Calculated properties

* ordered Cd0.25Hg0.75O [Pm-3m]: DFT-LDA cell volume per atom 13.4 Å^3/atom
* intermetallic Mg4PdAg [P4/mmm]: HSE06 hybrid DFT cell volume per atom 18.8 Å^3/atom
* ordered Rb0.5K0.5CdSb [P-3m1]: r2SCAN meta-GGA cell volume per atom 36.0 Å^3/atom
* MgLa2InN [P4/mmm]: HSE06 hybrid DFT C33 90.22 GPa, C44 65.92 GPa, νH 0.233, vL (polycrystal) 4.741 km/s, shear sound speed (polycrystalline) 2.799 km/s, Debye temperature from elastic constants 320.4 K
* TaVIr2O8 [Immm], +1% biaxial strain in the (001) plane, other dimensions held: HSE06 hybrid DFT theoretical electronic band gap 0.00 eV
* intermetallic Y3Ru2In [P4/mmm], +1% (110) biaxial strain: r2SCAN meta-GGA (remark: without LO-TO splitting) highest optical phonon frequency at Γ 212 cm^-1
* WTaMo4 [Cmmm]: EAM (force field) (remark: without LO-TO splitting) highest optical phonon frequency at Γ 270 cm^-1
* intermetallic Mg2NiAg [Fm-3m]: DFT-LDA (remark: without LO-TO splitting) highest optical phonon frequency at Γ 293 cm^-1
* manganese gallium germanide (Mn2GaGe) [I4mm]: HSE12s (remark: doubtful: it relaxed to a cell whose proportions differ from the given one's by over 8%) cell volume per atom 18.2 Å^3/atom
* α-titanium, -0.5% axial strain in the [11-20] direction: r2SCAN+rVV10 electronic density of states near the Fermi level (within about 0.2 eV) 0.920 states/eV per atom, mean carrier speed at the Fermi energy 3.142 10⁵ m/s, strain energy Es 0.324 meV/atom, axial stress under uniaxial loading (tensile positive) -0.683 GPa
* LaZrSi3 [P63/mmc], on the lattice of LaTaSi3: DFT (PBEsol) ρab (phonon-limited, 300 K) 23.33 uOhm cm, ρc (phonon-limited, 300 K) 24.37 uOhm cm, total EPC strength λ 0.215, electronic MFP λe (T = 300 K) 12.96 nm
* indium gallium aluminum antimonide (InGa2Al3Sb6) [P3m1], +1% (11-20) biaxial strain: r2SCAN meta-GGA cell volume per atom 30.6 Å^3/atom
* ordered GaP0.6Sb0.4 [R3m]: HISS theoretical Eg^dir 0.649 eV
* Zn6HgS6Se [R3m]: DFT (PBEsol) (remark: without LO-TO splitting) highest optical phonon frequency at Γ 335 cm^-1
* intermetallic Pd2In3 [P-3m1], -2% axial strain in the [11-20] direction: TASK theoretical electronic band gap 0.00 eV
* damiaoite (PtIn2), +2.25% strain along the [110] axis, no transverse cell relaxation: HSE06 hybrid DFT (remark: without LO-TO splitting) highest optical phonon frequency at Γ 134 cm^-1